Crystal	Symmetry	Theory	Remark	Result
ScTiAu4Ga2	P4/mmm	r2SCAN	-	mean Bader basin volume V_Bader of Sc 10.3 Å3; mean Bader basin volume V_Bader of Ti 10.1 Å3; mean Bader basin volume V_Bader of Au 22.1 Å3; mean Bader basin volume V_Bader of Ga 14.1 Å3
BaPd2Ge	Pmmn	r2SCAN	-	bare Drude plasma energy 3.82 eV; smallest principal Drude plasma energy ħω_p 0.92 eV; lowest plasmon frequency 10.08 eV; −Re(ε)/Im(ε) at a wavelength of 633 nm 0.16; αs (opaque sample) 45 %; visible transmittance T_vis at a film thickness of 10 nm 40 %
monoclinic HgNiCl5	C2/c	r2SCAN+U+rVV10	-	total magnetic moment per atom 0.00 μB/atom
orthorhombic Np(PO4)F2	Pmmn	r2SCAN+rVV10	-	in-plane conduction-band effective mass 17 m0; electron effective mass for density of states calculations 13 m0; effective density of states in the conduction band at 300 K 1.2e+21 per cm³; energy difference from the first conduction band to the next with the same spin 0.00 eV; absolute energy difference between the majority- and minority-spin conduction band edges 0.50 eV; hole effective mass mp* 4.6 m0
KSbB2O6	Cc	r2SCAN	-	VB1–VB2 splitting 0.16 eV
HfCrRuGa	F-43m	r2SCAN	-	magnetic moment at the Hf site -0.09 Bohr magnetons; magnetic moment at the Cr site 3.09 Bohr magnetons; magnetic moment at the Ru site -0.04 Bohr magnetons; magnetic moment at the Ga site -0.07 Bohr magnetons
monoclinic BaSnSiSe4	P21/m	r2SCAN+rVV10	-	electric field gradient Vzz at Ba 4.52 ×10²¹ V/m²; asymmetry parameter η of the Ba EFG tensor 0.51; Ba NQCC (absolute value) 25.8 MHz; Ba NQR frequency ν_NQR (highest line) 13.4 MHz; electric field gradient Vzz at Sn 9.97 ×10²¹ V/m²; asymmetry parameter η of the Sn EFG tensor 0.70
Ti3Fe4Si4	Immm	r2SCAN	metallic, and in good metals electrons carry most of the heat	B/G ratio 1.73; P-wave velocity VP 7.04 km/s; transverse sound velocity 4.02 km/s; Debye sound velocity vD 4.47 km/s; T_Debye 562 K; minimum phonon thermal conductivity 1.5 W m-1 K-1
orthorhombic Fe5Pd	Cmmm	r2SCAN	-	maximum ρλ over the transport axes 11.0 ×10⁻¹⁶ Ω m²; transport spin polarization 64 %
tetragonal RuIr4Ga5	P4/mmm	r2SCAN	-	electron occupation of the 4p subshell per gallium atom 2.1; occupied Ga 4p band centre relative to EF -5.26 eV
orthorhombic Sc3Mn2RuGe3	Amm2	r2SCAN	-	electron occupation of the 4s subshell per germanium atom 1.4; occupied Ge 4s band centre relative to EF -9.28 eV; electron occupation of the 4p subshell per germanium atom 3.4; occupied Ge 4p band centre relative to EF -3.09 eV
CaPt2As2	P4/nmm	r2SCAN	-	electronic density of states N(EF) with SO coupling 0.52 per eV per atom
Na3LiZnRuO6	C2	r2SCAN + spin-orbit coupling	-	magnetocrystalline anisotropy constant 1.57 MJ/m³; magnetic anisotropy ΔE 1.2 meV per magnetic atom
orthorhombic AgCrZrSe4	Imma	r2SCAN	-	total magnetic moment per atom 0.00 μB/atom
orthorhombic LaAu	Cmcm	r2SCAN	-	electric field gradient Vzz at La -3.90 ×10²¹ V/m²; asymmetry parameter η of the La EFG tensor 0.24; La NQCC (absolute value) 19.4 MHz; La NQR frequency ν_NQR (highest line) 4.13 MHz
orthorhombic Ba2PdH4	Pnma	r2SCAN	-	mean Bader basin volume V_Bader of Ba 27.3 Å3; mean Bader basin volume V_Bader of Pd 23.6 Å3; mean Bader basin volume V_Bader of H 10.0 Å3